Computed values

zincblende GaAs, silicon incorporated on the arsenic sublattice paired with silicon incorporated on the gallium sublattice, charge 0, atom: As with 1 Si at 2.40 Å and 3 Ga at 2.48 to 2.49 Å, 2.4 Å from the defect / r2SCAN ΔSCF (remark: such values missed their lab check; one k-point can split like atoms by about 0.3 eV) / ΔBE(As 3d) vs. defect-free bulk 0.31 eV / initial-state contribution to the As 3d core-level shift relative to the perfect crystal 0.32 eV / ΔEB(As 3d) due to final-state effects (vs. the pristine host) -0.01 eV
zincblende AlAs, tin incorporated on the aluminum sublattice, charge +1, atom: As with 3 Al at 2.47 Å and 1 Sn at 2.60 Å, 2.6 Å from the defect / PBEsol ΔSCF on r2SCAN geometries (remark: such values missed their lab check; one k-point can split like atoms by about 0.3 eV) / ΔBE(As 3d) vs. defect-free bulk 0.58 eV
CuAu-I ordered InGaAs2 [No. 115], zinc incorporated on the gallium sublattice paired with an arsenic vacancy, In and Ga in alternate (001) planes (the real alloy is mostly random), charge +2, atom: As with 1 Zn at 2.40 Å, 1 Ga at 2.45 Å and 2 In at 2.61 to 2.64 Å, 2.4 Å from the defect / r2SCAN ΔSCF (remark: such values missed their lab check; one k-point can split like atoms by about 0.3 eV) / ΔBE(As 3d) vs. defect-free bulk 0.21 eV / initial-state contribution to the As 3d core-level shift relative to the perfect crystal 0.18 eV / ΔEB(As 3d) due to final-state effects (vs. the pristine host) 0.03 eV
rutile GeO2 [No. 136], arsenic incorporated on the germanium sublattice paired with silicon incorporated on the germanium sublattice, charge -1, atom: As with 6 O at 2.02 to 2.05 Å, part of the defect / r2SCAN ΔSCF (remark: such values missed their lab check) / As 3d XPS chemical shift vs. As on the Ge site (q = +1) -2.85 eV / initial-state term of ΔEB(As 3d) (reference: As on the Ge site, defect charge +1) -3.15 eV / final-state component of the As 3d CLS (vs. As_Ge with q = +1) 0.30 eV
cubic CdTe, arsenic incorporated on the tellurium sublattice paired with arsenic incorporated on the tellurium sublattice, charge +2, atom: As with 1 As at 2.45 Å, 2 Cd at 2.63 to 2.86 Å and 1 Te at 2.71 Å, part of the defect / PBEsol ΔSCF on r2SCAN geometries (remark: such values missed their lab check; less sure, as charge may have moved towards the hole) / As 3d XPS chemical shift vs. As on the Te site (q = -1) 1.94 eV